Calculated properties

With MS0, we obtain for a neutral Se-on-In antisite in a sheet of InSe2 (24-atom cell) (remark: doubtful) a WF of 5.8 eV.
Calculations on tetragonal ordered Cs0.75K0.25AgF3 [P422, #89] with SevenNet-l3i5 (machine-learned potential) yield a cell volume per atom of 18 Å³/atom.
Calculations on a sheet of Hf3S2SeTe3 [Cm] (1 layer) with HSE06+D3(BJ) (remark: doubtful: it includes the strain energy of another functional's geometry) yield a heat of formation of -1.2 eV atom⁻¹.
With PBEsol, we obtain for trigonal Ge3Si2C [P3m1, #156] a density of states within about 0.4 eV of the Fermi energy of 0.152 states/eV per atom.
With WC, we obtain for Sn on the Ga site in a sheet of GaAlSe3 (1 of 6 replaced) a conduction band minimum below the vacuum level of 5.3 eV.
With r2SCAN, we obtain for the (100) surface of RaPo3 [P4/mbm] (12.3 Å film) a conduction band minimum below the vacuum level of 4.0 eV.
With r2SCAN, we obtain for a neutral Pt vacancy (site 3 of 4) in TiPt9Cu2 [P4/mmm] (48-atom cell) an average outward displacement of the defect's nearest neighbors of -0.047 Å and a largest displacement of a host atom of 0.059 Å.
With r2SCAN, we obtain for monoclinic Hf3Rh2NiInAl2 [Cm, #8] a density of states within about 0.4 eV of the Fermi energy of 0.449 states/eV per atom.
Calculations on a neutral Ga vacancy (site 3 of 3) in Y2IrPd3Ga4 [P-4m2] (30-atom cell, from the pure elements) with TM (remark: doubtful: it includes the strain energy of another functional's geometry) yield a ΔEf of 2.0 eV.
With r2SCAN, we obtain for Al on the Zn site (site 2 of 2) in triclinic ordered Cd0.2Hg0.4Zn0.4Te [P1, #1] (1 of 6 replaced) a c of 18.60 Å, a mean distance between the dopant and its 4 nearest neighbours of 2.700 Å and a relative change in mean atomic volume of 1.453 %.
With r2SCAN, we obtain for orthorhombic La4H3FCl8 [Imm2, #44] an ε∞ (isotropic average) of 3.396 and a long-wavelength index of refraction (isotropic average) of 1.843.
Calculations on neutral antisite Mo on the Ga sublattice (10-fold site) in tetragonal Sc2MoGa5 [I4mm, #107] (cell size N_atoms = 32) with r2SCAN+SOC yield a density of states within about 0.4 eV of the Fermi energy of 0.383 states/eV per atom.
With HSE06, we obtain for the (10-11) surface of Ta3In2Se6 [R32] (5.0 Å film) a density of states within about 0.2 eV of the Fermi energy of 0.105 states/eV per atom.
Calculations on a two-dimensional crystal of 1T-stannic sulfide (3 layers thick) with rev-vdW-DF2 yield a harmonic average of the effective mass of holes over crystal directions of 1.956 m_0.
Calculations on tetragonal Na2ZnSiSe4 [I-4, #82] with HSE06 yield a calculated energy gap of 3.2 eV.
With TASK, we obtain for Al substituting for Be in NaBeP [P-6m2] (12.5% Al) (remark: doubtful: the cells may be in different spin or electronic states, so their differences needn't come from the stated change) a calculated widest gap in the density of states around EF of 0.934 eV.
Calculations on Sn2Ge5 [Cm] with OFR2 yield a density of states within about 0.4 eV of the Fermi energy of 0.075 states/eV per atom.
With HSE06, we obtain for tetragonal Mg2Ir2Si (100) [P4/mbm, #127] (12.2 Å slab) a density of states within about 0.2 eV of the Fermi energy of 0.306 states/eV per atom.
Calculations on Pb4S2SeTe [C2/m] with r2SCAN yield a cell volume per atom of 29 Å³/atom.
Calculations on triclinic Fe5Ni [P-1, #2] with PBEsol (remark: doubtful: it relaxed to a cell whose proportions differ from the given one's by over 8%) yield an isotropic aggregate VP of 5.764 km s⁻¹, a S-wave velocity of the polycrystalline material of 2.961 km s⁻¹ and a θD^el of 442.6 K.
With PBEsol, we obtain for Pd3Au3Ga2 [P-62m] a K0 of 170 GPa.
With HSE06, we obtain for Fe on the Ir site in tetragonal HfIrRhSn [I-4m2, #119] (Fe doping level: 12.5%) (remark: doubtful: the average over energy may be far from the value at the Fermi level itself, and can even change the other way) a density of states within about 0.4 eV of the Fermi energy of 0.173 states/eV per atom.
With HSE06+D3(BJ), we obtain for VSe2 [Cmce] a largest atomic spin magnetic moment of 1.345 μ_B.
Calculations on a sheet of As [P-3m1] (4 layers) with HSE06+D3(BJ) yield an ionization potential (IP) of 4.8 eV.